First-principles data

the dissociation step *PtO(CH₂CHCH₂) → *PtO + *CH₂CHCH₂ on the (111) facet of Pt was studied in optB88-vdW//rev-vdW-DF2 (remark: this method puts whole depositions too far uphill), where its ΔE_rxn (species adsorbed separately) equals -0.20 eV.

the reaction Zr(cyclo[C(CH3)CHCCHCH])(CH3O)(MeCp)(CH3)* → Zr(CH3O)(MeCp)(CH3)* + cyclo[C(CH3)CHCCHCH]* on Al-terminated D023-ZrAl3(110) was studied in optB88-vdW//rev-vdW-DF2 (remark: this method puts whole depositions too far uphill), where its ΔE_rxn (species adsorbed separately) equals 0.10 eV.

The reaction SiH3* → SiH2* + H* (further dissociation; following SiH4 → SiH3* + H*; the grafted Si is bonded to one Al of the surface) on Al(111) clean surface (surface cell area 1.10 nm²) was studied in RPBE//r²SCAN+rVV10 (remark: not checked against measurements), where its reaction energy to the product, at the best site found equals 0.60 eV.

the reaction Si2H6* + I* → SiH3SiH2* + HI* on Si/Ti-terminated Ti5Si3(0001) was studied in r²SCAN+rVV10//rev-vdW-DF2 (remark: not checked against measurements; run without spin, with rev-vdW-DF2's change with spin added; the program warned about an electronic state), where its ΔE_rxn (species adsorbed separately) equals 2.17 eV.

Within RPBE//rev-vdW-DF2, CH₂CHCHC_ads → CHCHCHC_ads + H_ads on aluminum-terminated Ni₂Al₃(10-11) (remark: not checked against measurements) is found to have a ΔE_rxn (species adsorbed separately) of 0.12 eV.

Within rev-vdW-DF2, the reaction Hf(MeCp)2(NH2)* → Hf(MeCp)2(NH)* + H* on Hf/N-terminated HfN(100) (remark: this method puts whole depositions too far uphill; an adsorbate's ring lies on the surface, and has nearly left its metal) is found to have a ΔE_rxn (species adsorbed separately) of -0.59 eV.

the reaction SiH₃Cl* → SiH₃* + Cl* on Ru/Si-terminated CsCl-type RuSi(110) with 2.1 trimethylenemethane (tmm) per nm² preadsorbed (0.97 nm² cell, tmm: trimethylenemethane) was studied in rev-vdW-DF2 (remark: not checked against measurements; it may split as it lands), where its ΔE_rxn (species adsorbed separately) equals 0.02 eV.

The etch step F(g) → F (on the site's neighbour Si), with the surface's Si-Si parted (the first reaction of F• near the Si-Si back bond of (*Ge)(*Si)(*SiF)SiF; Ge in place of one of the site's Si neighbours) on (2×1) Si(100) with one fluorine atom chemisorbed on each atom of the surface dimers (1.18 nm² supercell) was studied in rev-vdW-DF2//r²SCAN+rVV10 (remark: not checked against measurements), where its ΔE (separated reactants → product) equals -3.54 eV.

Within rev-vdW-DF2, the reaction SiH3N(CH3)2* → SiH2N(CH3)2* + H* on Mo/Si-terminated tetragonal MoSi2(110) (remark: not checked against measurements) is found to have a ΔE_rxn (species adsorbed separately) of -0.05 eV.

the loss of one H atom from adsorbed HCOOH to the Ir(111) surface, leaving HCOO* and H*, at a PF₃ precoverage of 2.9 per nm² (1.03 nm² surface supercell) was studied in optB88-vdW//rev-vdW-DF2 (remark: not checked against measurements), where its ΔE_rxn (species adsorbed separately) equals -0.57 eV.

The reaction Si-O + H2 → Si-H + H-O of one molecule with one Si-O bond in amorphous phase of Hf₂Si₂O₅N₂ (at one 1.63 Å bond picked for a low product, with the attacked Si bonded to 1 O and 3 N, and the leaving O to 1 Si and 2 Hf at angles of 123° and 126° to the bond) was studied in PBE0-D3(BJ) on r²SCAN+rVV10 geometries (remark: the same calculation in r2SCAN+rVV10 missed its lab check on reaction energies; a learned potential made the glass; other bonds change too; the search is unsure in glasses with a metal), where its Δ_rE relative to the infinitely separated molecule and glass, negative if exoergic equals 0.06 eV.

The reaction Cl* + H* → HCl(g) (recombinative desorption) at two top atoms that face each other across a trough (Al-Cl and As-H) on otherwise clean AlAs(110) (1.36 nm² cell) was studied in HSE06-D3(BJ)//r²SCAN+rVV10 (remark: not checked against measurements), where its reaction energy ΔE with the products at infinite separation equals 1.53 eV.

Within r²SCAN+rVV10//rev-vdW-DF2, the reaction SiH3Cl* → SiH3* + Cl* on Ni/Si-terminated NiSi(111) precovered with 1.9 dmap per nm² (1.54 nm² cell, dmap: 1-dimethylamino-2-propoxide) (remark: not checked against measurements; the layer has a lower arrangement that the search missed) is found to have a ΔE_rxn (species adsorbed separately) of -1.15 eV.

Within PBE0-D3(BJ) on r²SCAN+rVV10 geometries, the reaction Si-C + HBr → Si-Br + H-C of one molecule with one Si-C bond in H-containing amorphous SiOCN (11 at.% H, simulated as Si₄₀O₄₀N₁₈C₁₀H₁₄) (2.03 Å Si–C bond, the one site taken for a low TS, attacked Si neighbours 1 O, 1 N and 2 C, leaving C neighbours 4 Si, 99°, 115° and 116° to the bond) (remark: the same calculation in r2SCAN+rVV10 missed its lab check on reaction energies; the glass is a bond-switching model) is found to have a Δ_rE relative to the infinitely separated molecule and glass, negative if exoergic of -0.08 eV.

*SiI₃N(CH₃)₂ → *N(CH₃)₂ + *SiI₃ on the Si-terminated (110) facet of Mo₅Si₃ was studied in optB88-vdW//rev-vdW-DF2 (remark: not checked against measurements), where its ΔE_rxn (species adsorbed separately) equals -1.59 eV.

The ligand transfer F* + SiBr4 → Br* + SiFBr3, which hands Br to a top In atom (originally bonded to 3 O and 3 F) on fluorinated (111)-oriented slab of bixbyite In₂O₃ with 3.4 × 10¹⁴ fluorine atoms per cm² (surface unit cell of 1.78 nm²) was studied in r²SCAN+rVV10 (remark: not checked against measurements), where its reaction energy from the separated reactants to the separated products equals -1.12 eV, its reaction energy to the adsorbed products, referenced to the separated reactants, excluding desorption equals -1.71 eV and its energy to desorb the gaseous product equals 0.59 eV.

Within optB88-vdW//rev-vdW-DF2, the reaction of adsorbed Ti(CH₃)Cl₃ with adsorbed Al to form adsorbed Ti(CH₃)Cl₂ and adsorbed AlCl on the Al-terminated (110) facet of Al₃Ti (remark: this method puts whole depositions too far uphill) is found to have a ΔE_rxn (species adsorbed separately) of 0.11 eV.

The reaction SiH2CH3* + H* → SiH2* + CH4(g) (elimination from an adsorbed fragment; the group's CH3 leaves with the other site's H) at neighbouring atoms of two dimers in one row (Ge-SiH2CH3 and Ge-H) on otherwise H-covered Ge(001)-2×1 (2.56 nm² cell) was studied in RPBE//r²SCAN+rVV10 (remark: not checked against measurements; a state with two lone dangling bonds may have a lower, spin-polarized form; other bonds change too; the path's product lies well above the lowest), where its ΔE_rxn (adsorbed products, before desorption) equals 0.94 eV.

Within rev-vdW-DF2//r²SCAN+rVV10, the reaction CH3(g) + H* → CH4(g) (abstraction by a radical) at a surface N adatom on H-covered InN(0001)-2×2 with N adatoms (1.30 nm² cell) (remark: not checked against measurements) is found to have a reaction energy from separated reactants to separated products of -0.06 eV, a reaction energy to the adsorbed product state, referenced to the separated reactants, before desorption of -0.15 eV and a desorption energy of the volatile product of 0.09 eV.

The reaction NH2* + H2S → SH* + NH3 (surface group's replacement) on amorphous Si3N4 with 4.3 NH2 and 4.3 NH per nm² (1.16 nm² surface cell) was studied in HSE06-D3(BJ)//r²SCAN+rVV10 (remark: not checked against measurements; its edge-sharing tetrahedra may be unusually reactive; one patch of a glass that a learned potential made; the by-product is still bonded), where its ΔE_rxn from separated reactants to products still adsorbed on the surface equals 0.16 eV.

The reaction Cl* + H* → HCl(g) (recombinative desorption) at facing atoms of two dimer rows (Ge-Cl and Sn-H) on otherwise bare Ge(001)-(2×1) (surface cell area 2.56 nm²) was studied in HSE06-D3(BJ)//r²SCAN+rVV10 (remark: not checked against measurements), where its reaction energy with products at infinite separation equals 1.18 eV, its ΔE_rxn (adsorbed products, before desorption) equals 0.80 eV and its desorption energy of the volatile product equals 0.38 eV.

the reaction Mo(HN(CH3)2)(N(CH3)2)3(NH2)* → Mo(N(CH3)2)3(NH2)* + HN(CH3)2* on Mo/N-terminated β-Mo2N(001) was studied in rev-vdW-DF2 (remark: this method puts whole depositions too far uphill), where its ΔE_rxn (species adsorbed separately) equals -1.15 eV.

Within PBE0-D3(BJ) on r²SCAN+rVV10 geometries, the reaction Ti-O + NH3 → Ti-NH2 + H-O of one molecule with one Ti-O bond in amorphous TiSi2O6 (at one 1.93 Å bond picked as typical, with the attacked Ti bonded to 5 O, and the leaving O to 3 Ti at angles of 92° and 128° to the bond) (remark: the same calculation in r2SCAN+rVV10 missed its lab check on reaction energies; a learned potential made the glass; other bonds change too; the search is unsure in glasses with a metal) is found to have a Δ_rE relative to the infinitely separated molecule and glass, negative if exoergic of 0.27 eV.

Within r²SCAN+rVV10//rev-vdW-DF2, the reaction CuI* + H* → Cu* + HI* on Al/Cu-terminated η2-CuAl(001) (axes b < c < a) (remark: this method puts whole depositions too far uphill) is found to have a ΔE_rxn (species adsorbed separately) of 2.29 eV.

the reaction Al(C2H5)2(acac)* → Al(C2H5)(acac)* + C2H5* on Al/Ru-terminated RuAl(110) (acac: acetylacetonate) was studied in optB88-vdW//rev-vdW-DF2 (remark: this method puts whole depositions too far uphill), where its ΔE_rxn (species adsorbed separately) equals -0.15 eV.

the elementary step HCOOH* + * → COOH* + H* on Rh(100) was studied in rev-vdW-DF2 (remark: not checked against measurements), where its ΔE_rxn (species adsorbed separately) equals -0.78 eV.

Within rev-vdW-DF2, the reaction Ti(N(CH3)2)Cl* → Ti(N(CH3)2)* + Cl* on Si/Ti-terminated C54-TiSi2(131) (axes a < b < c) (remark: this method puts whole depositions too far uphill) is found to have a ΔE_rxn (species adsorbed separately) of 1.04 eV.

the reaction H₂O* + Cl* → HCl* + OH* on Mo(110) precovered with 8.9 Cl per nm² (1.12 nm² surface supercell) was studied in r²SCAN+rVV10//rev-vdW-DF2 (remark: not checked against measurements; the layer rearranges into a higher form than its reference, and a lower one may exist), where its ΔE_rxn (species adsorbed separately) equals -0.04 eV.

the reaction Ru(EtCp)(dmpd)* → Ru(dmpd)* + (EtCp)* on Ru(10-11) (dmpd: 2,4-dimethylpentadienyl) was studied in rev-vdW-DF2 (remark: this method puts whole depositions too far uphill), where its ΔE_rxn (species adsorbed separately) equals -3.47 eV.

Within optB88-vdW//rev-vdW-DF2, the elementary step SiF* → F* + Si* on the (110) surface of CoSi₂ terminated by both Co and Si (remark: not checked against measurements) is found to have a ΔE_rxn (species adsorbed separately) of 0.44 eV.

The etch step (*Si)2SiCl2 + HCl(g) → (*Si)SiCl3 + *SiH (HCl breaking the Si-Si back bond; once the site has reacted with 1 HCl) on Si₀.₅Ge₀.₅(100)-(2×1):Cl (one Cl per dimer atom) (attack on the 2.38 Å bond of Si, initial distances to Cl, Cl, Si and Si of 2.06, 2.07, 2.36 and 2.38 Å respectively, 1.22 nm² slab cell) was studied in HSE06-D3(BJ)//r²SCAN+rVV10 (remark: not checked against measurements; includes the strain of a crowded layer; one random arrangement of the alloy; other bonds change too), where its ΔE (separated reactants → product) equals 0.89 eV.

Within RPBE//rev-vdW-DF2, the reaction cyclo[CH₂CH₂CH₂CHCH]* → cyclo[CH₂CH₂CHCHCH]* + H* on Al-terminated NiAl(100) (remark: not checked against measurements) is found to have a ΔE_rxn (species adsorbed separately) of -0.14 eV.